Computed values

DFT-r2SCAN run on Ru [Fm-3m], under a constant hydrostatic tension of 2 GPa, in tension along [100], other stresses relaxed, stress and strain counted from the hydrostatic state finished: transverse strain ε_[010] under an applied tensile strain of 1% = -0.3 %, transverse strain ε_[010] under an applied tensile strain of 2.5% = -0.8 %, transverse strain ε_[010] under an applied tensile strain of 5% = -1.5 %